Simulation summary

Within r²SCAN+rVV10, bis(1-dimethylamino-2-propoxo)copper adsorbed on α-cristobalite SiO2(101) with 4.9 single silanols per nm² (adsorbed without dissociation, 0.61/nm²) is found to have a d_min(Cu_ads-H_surf) of 2.31 angstrom, a length of the shortest O-H···O H-bond, measured from the surface H atom to the acceptor of 1.52 angstrom, a largest Cu-O bond length change, adsorbed minus free molecule of 0.039 angstrom, a largest C-O bond length change, adsorbed minus free molecule of 0.032 angstrom and a largest Cu-N bond length change, adsorbed minus free molecule of 0.018 angstrom.
Within HISS, interstitial hydrogen near the interface of SiO2 with Si0.75Ge0.25(110) pseudomorphically strained to Si (z = 5.2 Å into a-SiO2 (z = 0 at interface 2), nearest bonded atoms 1 O at q = +1 and 1 Si at q = -1) (remark: one site in one model; the same calculation in HSE06 missed its lab check) is found to have an effective correlation energy U_eff at charge state 0 of -0.93 eV.
Within r²SCAN-D4//ωB97X-D3(BJ), the dissociative attachment of a free electron to BiI2 (gas phase, products BiI⁻ and I) (remark: not checked against measurements; a ground state's spin is unsure) is found to have a thermodynamic threshold (T = 0 K) of 0.07 eV.
Within harmonic transition-state theory on rev-vdW-DF2, the reaction BHN(CH3)2* → N(CH3)2* + BH* on W(110) (remark: this method missed its lab check on barriers) is found to have a log10 k_f(200 °C) in s⁻¹ of 0.4, a log10 k_f(300 °C) in s⁻¹ of 2.6, a log10 k_f(400 °C) in s⁻¹ of 4.2 and a log10 of the reverse rate constant in s⁻¹ at 300 °C, per site at unit coverages of 4.7.
The reaction O-[C3H9Si]* + HfCl4 → O-HfCl3* + [C3H9Si]Cl at a full inhibitor layer of (dimethylamino)trimethylsilane (bound by SiMe3(NMe2) + H* → SiC3H9* + C2H7N; 2.0 per nm²) on OH/NH-covered β-Si3N4(0001), with 6.0 OH nm⁻² and 6.0 NH nm⁻² (1.50 nm² supercell, gas pressure 10 Pa) was studied in transition-state theory on r²SCAN+rVV10 (remark: not checked against measurements; the slab has a lower form; with estimated vibrations), where its lg(A/s⁻¹) for the forward reaction of the adsorbed reactant, T = 250 °C equals 11.5 and its log10[k(250 °C)/s⁻¹] for the adsorbed precursor state reacting equals -5.9.
Within PBE0-D3(BJ)//ωB97X-D3(BJ), the gas-phase dissociative electron attachment e⁻ + SnMe(NMe2)3 → SnMe(NMe2)2 + NMe2⁻ (remark: not checked against measurements) is found to have a thermodynamic threshold (T = 0 K) of 1.94 eV.
Within DFT (r2SCAN), a substitutional Sb impurity at the Si site (SbSi) in hafnium silicate [I4_1/amd] (remark: this charge state isn't settled) is found to have a net atomic charge of Sb from Bader analysis, defect charge state -3 of 1.05 e.
Within HSE06 (relaxed in HSE06), N_O in low-density a-InGaZnO4 (5.24 g/cm³) (O site, originally CN = 3 with r(O–Ga) = 1.81, 1.85 Å and r(O–Zn) = 2.01 Å, E_C − E_F = 0, w.r.t. ½N2 and ½O2) (remark: a learned potential made the glass; not checked against measurements, and a related check on crystals missed; one site in one model; may include the glass's own relaxation; includes a lasting rearrangement of the glass) is found to have a charged-state formation energy (q = -1) of 3.93 eV.
Ir/Ir(111), single adatom at a B-type step with alternating Ir and In edge atoms was studied in r²SCAN+rVV10 (remark: the adatom is metastable, as it's lower once it enters or rearranges the surface; the added element's arrangement is assumed), where its ΔE(terrace → step foot) equals -1.115 eV.
Within r²SCAN+rVV10, brookite TiO2 with 1 Ba for Ti and 1 O vacancy in 16 formula units (lowest arrangement found, stress-free) (remark: this method missed its lab check; the rutile cell is partly reconstructed; the rutile cell can't hold a distortion that may lower it; the brookite cell is partly reconstructed; these methods wrongly put other TiO2 phases below rutile; the brookite cell's phonons weren't tested) is found to have an E_rel (rutile reference) of -40.7 meV per formula unit.
Ni segregated to the Σ3 (112)[1-10] coherent twin STGB in body-centred cubic Mo (1.37 solutes per nm² of boundary) was studied in RPBE (remark: the same calculation in r2SCAN missed its lab check), where its energy change on moving the solute from its most stable bulk Mo site to the most stable segregation site (negative if bound) equals -0.39 eV.
The reaction Hf(NEtMe)4 → HfC12H32N4(H)* (in which the surface's O-H bond parts, with what it took from the surface in brackets; Hf(NEtMe)4 = tetrakis(ethylmethylamido)hafnium) at a full inhibitor layer of butanethiol (bound by BuSH + OH* → C4H9S* + H2O; 3.3 per nm²) on a-HfO2 with a surface OH coverage of 6.7 per nm² (1.19 nm² supercell, gas pressure 10 Pa) was studied in transition-state theory on optB88-vdW//r²SCAN+rVV10 (remark: not checked against measurements; from a constrained structure, not a true saddle; one patch of a glass that a learned potential made; the top may be a constrained point on the way into the layer; with estimated vibrations), where its Arrhenius activation energy at 250 °C, relative to the adsorbed state equals 0.59 eV, its log10[k(250 °C)/s⁻¹] for the adsorbed precursor state reacting equals 3.7, its log10(k_rev/s⁻¹) at 250 °C equals 1.7 and its log10 of the gross forward rate per site in s⁻¹ at 250 °C, not corrected for the reverse reaction equals -2.4.
The reaction O(surface) + 2 HCl(g) → 2 Cl(surface) + H2O(g) on Cl-substituted bixbyite In2O3(111) (initially bare, 3.4 O nm⁻² replaced, 2 Cl for each) (1.78 nm^2 surface supercell) was studied in RPA@PBEsol//r²SCAN+rVV10 (remark: not checked against measurements; a rebuilt layer, which a real surface needn't reach), where its avg. reaction energy, zero to current coverage equals -2.05 eV.
wurtzite AlN with 16.7% Ca and 16.7% Ti on the cation sublattice ((0001) film, +2% biaxial strain, one Al32Ca8Ti8N48 SQS, single-domain) was studied in DFT (LDA) (remark: not checked against measurements), where its e33 equals 2.27 C/m2, its e31 equals -0.51 C/m2, its e15 equals -0.20 C/m2 and its effective piezoelectric stress coefficient e31,f of a clamped film equals -1.91 C/m2.
Within CCSD(T)//ωB97X-D3(BJ), the gas-phase electron-impact dissociative ionization e + Ir(O)H2 → IrH2⁺ + O + 2e (remark: not checked against measurements; a large triples correction) is found to have a thermodynamic threshold (T = 0 K) of 13.29 eV.
Within ωB97M(2) with measured sublimation enthalpies and rev-vdW-DF2's formation energy of the solid, the reaction Ni(acac)2(g) + 2 SiH3CH3(g) → NiSi2(s) + 2 CH3C(O)CHCCH2(g) + 2 HCHO(g) + 5 H2(g) (acac: acetylacetonate) (remark: the same calculation in ωB97M-V missed its lab check) is found to have a ΔH_298K for the reaction of 6.24 eV.
Within r²SCAN+rVV10, the band of the O-H stretch of hydrogen-bonded OH bonded to two Al (one mode per cell) at the reacting site before the step O-H* + SiMe3Cl → O-SiMe3* + HCl on hydroxyl-covered (0001) face of alpha-Al2O3 with 15.3 bridged OH groups/nm² (supercell cross-section 1.4 nm²) (remark: such values missed their lab check in r2SCAN+rVV10; rough for a hydrogen-bonded group) is found to have a Morse-estimated fundamental ν_01 of 3375 cm-1.
the gas-phase dissociation AsH2(SMe) → AsH2 + SMe was studied in r²SCAN-D4//ωB97X-D3(BJ) (remark: not checked against measurements), where its ΔE_diss(0 K) equals 2.37 eV.
The reaction Ga(C2H5)2* → GaH(C2H5)* + C2H4(g) (β-hydride elimination; the group's β H atom goes to the Ga atom that bore the alkyl) at the two atoms of one dimer (Si-Ga(C2H5)2 and Si-H) on silicon (001)-2x1 passivated with hydrogen except at the sites involved (slab area 2.36 nm² per cell) was studied in RPBE//r²SCAN+rVV10 (remark: not checked against measurements), where its energy of reaction including desorption of the gaseous product equals 0.84 eV.
Within RPBE//r²SCAN+rVV10, the etch step (*Ge)2(*SiH)GeH + H2O(g) → (*Ge)2GeH(OH) + *SiH2 (H2O breaking the Ge-Si dimer bond) on Si0.5Ge0.5(100)-(2×1), with one H on each dimer atom (1.22 nm² cell) (remark: r2SCAN+rVV10 missed its lab check on barriers; one random arrangement of the alloy) is found to have an activation energy from the adsorbed state of 1.43 eV, a TS energy relative to separated reactants of 1.53 eV, an E_a,rev of 1.21 eV and an overall energy barrier (largest energy rise from any state to any later state) of 1.53 eV.
One Cl2 molecule in phosphosilicate glass (PSG) with P:Si = 1:8 (Si32P4O74 model) (static geometry at the minimum-energy site of one simulation cell, centre 2.67 Å from the closest atom of the guest-free glass, closest contact Cl···O = 2.84 Å) was studied in r²SCAN+rVV10 (remark: the glass is a bond-switching model), where its guest harm. vib. freq. (highest, glass fixed) equals 560 cm-1, its rigid-host harmonic frequency ω of guest mode 2 (in descending order of frequency) equals 190 cm-1, its guest harm. vib. freq. (3rd highest, glass fixed) equals 140 cm-1, its rigid-host harmonic frequency ω of guest mode 4 (in descending order of frequency) equals 110 cm-1, its rigid-host harmonic frequency ω of guest mode 5 (in descending order of frequency) equals 100 cm-1 and its rigid-host harmonic frequency ω of guest mode 6 (in descending order of frequency) equals 80 cm-1.
MoH_ads → Mo_ads + H_ads on Mo3Si(110), Si-terminated was studied in r²SCAN+rVV10//rev-vdW-DF2 (remark: the same calculation in rev-vdW-DF2 missed its lab check), where its activation energy from the adsorbed reactant equals 0.50 eV.
Within ωB97M-V//ωB97X-D3(BJ), gaseous CoCl(CO)2 (name: dicarbonylchlorocobalt) (remark: the singlet is spin-contaminated, so the true gap is probably about twice this) is found to have an E(singlet) − E(triplet) of 0.55 eV.
The reaction RuO4 → RuO3* + O* at a full inhibitor layer of HCOOH (bound by HCOOH → CHO2* + ½ H2; 5.6 per nm²), less one molecule per cell, on clean TiN(100) surface (simulation cell cross-section 1.78 nm²) was studied in optB88-vdW//r²SCAN+rVV10 (remark: not checked against measurements), where its TS energy relative to separated reactants equals -3.68 eV, its activation barrier from the adsorbed state equals 0.50 eV, its transition-state destabilization by the inhibitor (positive if raised), inhibited minus uninhibited surface at their respective best sites equals 2.39 eV and its reaction energy before product desorption, relative to the separated reactants equals -3.77 eV.
antipolar orthorhombic (Pbca) HfO2 with Mg on 3.12% of the cation sites and compensating vacancies on 1.56% of the O sites (clamped to the polar phase's (111) plane at -3% biaxial strain, in its own lowest orientation, one quasi-random Hf31MgO63 cell) was studied in r²SCAN+rVV10, where its cell volume normalized per cation site equals 31.88 Å^3 and its in-plane film stress, averaged over the two in-plane directions (tensile > 0) equals -12.2 GPa.
A C atom (bonded to H, 2 C and Hf; one of 5 alike) of intact adsorbed HfCp(NMe2)3 on bare, distorted (100) surface of cubic TaN (coverage = 0.65/nm2) was studied in RPBE ΔSCF on r²SCAN+rVV10 geometries (remark: its lab check passed, but had no case like this; the thin slab distorts; the surface is metastable, as it has a lower form; the slab is probably too thin, so it may be 0.4 eV off; a bond of the surface opens; the hole is probably overscreened in this small cell; a charge-transfer final state, so the main line may lie higher), where its C 1s binding energy (referenced to the Fermi level, calibrated to one measured line) equals 285.13 eV.
Within r²SCAN on HSE06 geometries, a substitutional Mg impurity at the Ga site (MgGa) in gallium nitride (charge 0, spin 1/2, about C1 symmetry, nucleus: Mg with 4 N at 2.03 to 2.05 Å, part of the defect, 2.05 Å from the atom with the most spin) (remark: may not be the lowest state of this charge; the cell is far too small for this state) is found to have a magnesium-25 quadrupole coupling constant eQV_zz/h of -1.22 MHz and a net unpaired spin inside the atomic Voronoi polyhedron of 0.001 electrons.
Within ωB97M-V/C-PCM//B3LYP-D4 with no outer waters, the aqueous equilibrium [Au(NH3)3(H2O)]³⁺ + NH3 ⇌ [Au(NH3)4]³⁺ + H2O (remark: the same calculation in ωB97M-V/SMD missed its lab check) is found to have a log10 of the complex formation constant at 25 °C of 18.5.
a free pair of neutral bromine and tantalum atoms (lowest-lying state found, unrestricted orbitals) was studied in scalar-relativistic CCSD(T) (remark: unlike r2SCAN's), where its difference between the numbers of majority- and minority-spin electrons at 1.3 Å equals 2, its difference between the numbers of majority- and minority-spin electrons at 1.4 Å equals 2, its difference between the numbers of majority- and minority-spin electrons at 1.5 Å equals 2 and its difference between the numbers of majority- and minority-spin electrons at 1.6 Å equals 2.
the L12 Al3Sc(111) / 11 atomic planes of Ta-terminated rock-salt TaN(111) / L12 Al3Sc(111) junction (layers given from bottom to top, coincidence supercell of 4:13:4 surface cells, strain ≤ 2.1%, close-packed directions rotated by 14° then 14° from one crystal to the next, leads in twin orientation) was studied in DFT-PBEsol (remark: the same calculation in r2SCAN missed its lab check; an idealized interface), where its work of adhesion between TaN and upper Al3Sc equals 3.76 J m-2.
Ti-substituted Hf0.5Zr0.5O2 (monoclinic, P21/c) with a Ti cation fraction of 12.5% (epitaxial constraint: polar phase (111), biaxial strain 0%, orientation of lowest energy for this phase, 1 SQS, Hf14Zr14Ti4O64) was studied in DFT (LDA) (remark: not checked against measurements), where its minimum pseudocubic lattice parameter equals 4.996 angstrom, its intermediate pseudocubic lattice parameter equals 5.096 angstrom and its long-axis lattice parameter of the pseudocubic cell equals 5.316 angstrom.
O migration toward the Ni/Si-terminated (111) face of NiSi from just beneath it (axes b < a < c, the most weakly bound atom of an adsorbed layer of 10.4 O atoms/nm² (8 per cell), with the others left on the surface, from its most stable site up to 2.15 Å deep to that on the surface) was studied in BEEF-vdW on rescaled rev-vdW-DF2 geometries (remark: not checked against measurements; the layer reconstructs the surface, and other reconstructions may be lower; metastable, as a structure with another adatom moved lies lower; the saddle leads to a state with another adatom moved), where its overall activation barrier E_a (not ZPE-corrected) equals 0.65 eV.